When AgTiGe(10-10) (P-62m) (17.5 Å thick film) is calculated with GGA-PBE, the surface energy γ is 1.26 J m⁻².

When Au3Cu(110) (P4/mmm) (6.1 Å thick film) is calculated with GGA-PBEsol, the surface energy γ is 1.31 J m⁻².

We ran GGA-PBE on PdZnAl4(100) (I422) (12.4 Å thick film) and found that its surface energy γ is 1.04 J m⁻².

When Ag2CuSn(010) (P21/m) (9.1 Å thick film) is calculated with r²SCAN, the surface energy γ is 0.74 J m⁻².

We ran GGA-PBEsol on the (010) surface of InScAl2O6 (P21/c) (7.7 Å film) and found that its surface energy γ is 1.21 J m⁻².

When Li3Al2(0001) (R-3m) (14.1 Å thick film) is calculated with PBE+D3(BJ) (remark: doubtful: it includes the strain energy of another functional's geometry), the surface energy γ is 2.18 J m⁻².

When AuCu3O2(0001) (R-3m) (11.6 Å thick film) is calculated with PET-OMat-S (machine-learned potential), the surface energy γ is 0.48 J m⁻².

When ordered PbS0.5Se0.5(11-20) (R-3m) (6.5 Å thick film) is calculated with PET-OMat-S (machine-learned potential), the surface energy γ is 0.52 J m⁻².